First-principles data

crystal & symmetry & system & functional & remark & result \\
\hline
BaLa$_{2}$FeS$_{5}$ & I4/mcm, tetragonal & neutral Ba vacancy (VBa), 36-atom host supercell & DFT (r2SCAN) & - & average outward relaxation of the first-neighbor shell around the defect 0.086 Å; largest displacement of a host atom 0.107 Å \\
CaIr$_{4}$Si$_{2}$ & P4$_{2}$/mnm, tetragonal & neutral Ir antisite on the Ca site (IrCa), 28-atom host supercell & DFT (r2SCAN) & - & average outward relaxation of the first-neighbor shell around the defect -0.033 Å; largest displacement of a host atom 0.292 Å \\
PdHF$_{6}$ & C2/m, monoclinic & neutral F vacancy (VF) (2-fold site), 32-atom host supercell & r2SCAN+D3(BJ) & - & average outward relaxation of the first-neighbor shell around the defect 0.603 Å; largest displacement of a host atom 0.952 Å \\
Fe$_{2}$Pd$_{9}$Ni & P4/mmm, tetragonal & neutral Fe vacancy (VFe), 48-atom host supercell & DFT (r2SCAN) & - & average outward relaxation of the first-neighbor shell around the defect 0.004 Å; largest displacement of a host atom 0.040 Å \\
LiLaC$_{2}$O$_{6}$ & C2/c, monoclinic & neutral Li antisite on the La site (LiLa), 40-atom host supercell & DFT (r2SCAN) & - & average outward relaxation of the first-neighbor shell around the defect 0.030 Å; largest displacement of a host atom 0.162 Å \\
Sr$_{2}$Ir$_{4}$ZnSn$_{3}$ & P$\bar{4}$m2, tetragonal & neutral Ir antisite on the Sn site (IrSn) (4-fold site), 30-atom host supercell & DFT (r2SCAN) & - & average outward relaxation of the first-neighbor shell around the defect -0.108 Å; largest displacement of a host atom 0.108 Å \\
Ge$_{2}$Si & Cm, monoclinic & neutral Ge vacancy (VGe) (site 1 of 8), 72-atom host supercell & DFT (r2SCAN) & doubtful: a label or description may not fit the structure that was computed & average outward relaxation of the first-neighbor shell around the defect -0.619 Å; largest displacement of a host atom 2.185 Å \\
ScHfPtPd & F$\bar{4}$3m, cubic & neutral Pt vacancy (VPt), 32-atom host supercell & DFT (r2SCAN) & - & average outward relaxation of the first-neighbor shell around the defect -0.043 Å; largest displacement of a host atom 0.084 Å \\
LaRhC$_{2}$ & P4$_{1}$, tetragonal & neutral Rh vacancy (VRh), 32-atom host supercell & DFT (r2SCAN) & - & average outward relaxation of the first-neighbor shell around the defect 0.065 Å; largest displacement of a host atom 0.175 Å \\
Pt$_{6}$NiZn$_{2}$ & Fmmm, orthorhombic & neutral Pt vacancy (VPt) (next to 2 Ni, 8 Pt and 2 Zn), 27-atom host supercell & DFT (r2SCAN) & - & average outward relaxation of the first-neighbor shell around the defect -0.055 Å; largest displacement of a host atom 0.092 Å \\
MoSi3C4 & P1 & neutral C vacancy (site 2 of 4), 32-atom cell & DFT (r2SCAN) & - & average outward relaxation of the first-neighbor shell around the defect -0.153 Å \\
Ca$_{2}$RuAgO$_{6}$ & R3, rhombohedral & neutral Ru vacancy (VRu), 40-atom host supercell & DFT (r2SCAN) & - & average outward relaxation of the first-neighbor shell around the defect 0.119 Å; largest displacement of a host atom 1.113 Å \\
LaSnSe & P4/nmm, tetragonal & neutral Se antisite on the Sn site (SeSn), 24-atom host supercell & DFT (r2SCAN) & - & average outward relaxation of the first-neighbor shell around the defect 0.049 Å; largest displacement of a host atom 0.097 Å \\
Zr3In & I4/mmm & neutral In-on-Zr antisite (site 1 of 2), 36-atom cell & DFT (r2SCAN) & - & average outward relaxation of the first-neighbor shell around the defect 0.008 Å; largest displacement of a host atom 0.064 Å \\
Nb5W3 & P4/mmm & neutral Nb vacancy (site 1 of 3), 32-atom cell & DFT (r2SCAN) & - & average outward relaxation of the first-neighbor shell around the defect -0.029 Å; largest displacement of a host atom 0.040 Å \\
Sn2SSeTe2 & C2/m & neutral S-on-Sn antisite defect (next to 2 Se and 4 Te), 36-atom cell & DFT (r2SCAN) & - & average outward relaxation of the first-neighbor shell around the defect -0.121 Å; largest displacement of a host atom 0.190 Å \\
Zr2Nb & P4/nmm & neutral Zr vacancy (13-fold site), 24-atom cell & DFT (r2SCAN) & - & average outward relaxation of the first-neighbor shell around the defect -0.001 Å; largest displacement of a host atom 0.082 Å \\
Mg4Pd5Bi4 & R3m & neutral Bi vacancy (site 4 of 4), 52-atom cell & DFT (r2SCAN) & - & average outward relaxation of the first-neighbor shell around the defect -0.064 Å; largest displacement of a host atom 0.342 Å \\
CaCu2Zn3 & P6/mmm & neutral Cu vacancy, 36-atom cell & DFT (r2SCAN) & - & average outward relaxation of the first-neighbor shell around the defect -0.023 Å; largest displacement of a host atom 0.100 Å \\
Mg$_{8}$Pt$_{2}$Bi$_{3}$ & Cmmm, orthorhombic & neutral Pt vacancy (VPt), 26-atom host supercell & DFT (r2SCAN) & - & average outward relaxation of the first-neighbor shell around the defect 0.065 Å; largest displacement of a host atom 0.909 Å \\
Al$_{2}$B$_{4}$N$_{5}$As & Cm, monoclinic & neutral Al vacancy (VAl) (site 1 of 2), 24-atom host supercell & DFT (r2SCAN) & - & average outward relaxation of the first-neighbor shell around the defect 0.083 Å; largest displacement of a host atom 0.202 Å \\
HfGeO$_{4}$ & Cmmm, orthorhombic & neutral Ge vacancy (VGe), 24-atom host supercell & DFT (r2SCAN) & - & average outward relaxation of the first-neighbor shell around the defect 0.287 Å; largest displacement of a host atom 0.651 Å \\
Sr$_{2}$IrAuIn$_{4}$ & Amm2, orthorhombic & neutral In vacancy (VIn) (12-fold site), 32-atom host supercell & DFT (r2SCAN) & - & average outward relaxation of the first-neighbor shell around the defect -0.030 Å; largest displacement of a host atom 0.305 Å \\
Sc3AlN4 & P2/m & neutral N vacancy (site 5 of 6), 32-atom cell & DFT (r2SCAN) & - & average outward relaxation of the first-neighbor shell around the defect 0.059 Å; largest displacement of a host atom 0.069 Å \\